Task: estimate the GGA-PBEsol result for Cd3In2SnO8 in Cm, No. 8 (+1.6% biaxial strain in the (010) plane).
Answer: longest distance from Cd to its first shell of neighbours 2.322 Å and strain normal to the (010) plane -1.819 %

Task: estimate the rigid-ion Morse (force field) result for MgZn5O6 in P3m1, No. 156 (-3% biaxial strain in the (10-10) plane).
Answer: volume 11.4 Å³/atom

Q: What does GGA-PBEsol give for HfTiV2O8 in P2?
A: The shortest distance from V to its first shell of neighbours is 1.884 Å and the longest distance from V to its first shell of neighbours is 1.970 Å.

Q: What does r²SCAN give for TiTaNbC3 in I4mm, No. 107 (+0.5% uniaxial strain along [110])?
A: The volume is 10.9 Å³/atom.